- LiHfZr$_2$ [Pmm2, orthorhombic], [001] axis strained uniaxially by +1.5%: GGA-PBEsol distance from Li to its farthest first-shell neighbor 3.250 Å, avg. transverse strain ε$_T$ -0.468 %
- MoReS4 [C2/m]: r²SCAN+D3(BJ) d$_{min}$(S–first shell) 2.363 Å, distance from S to its farthest first-shell neighbor 2.447 Å
- PbMgFeH$_6$ [F$\bar{4}$3m, cubic], at a pressure of 12 GPa: GGA-PBEsol (remark: doubtful: the gap is so narrow that the bands may be inverted) harmonic average of the effective mass of holes over crystal directions 1.025 m_0
- CsKAgSbCl6 [P4/nmm]: GGA-PBEsol density 3.513 g cm⁻³, average nearest-neighbor distance 2.820 Å, a 7.436 Å, lattice constant c 10.50 Å, avg. NN distance at the Sb site (6 neighbors) 2.631 Å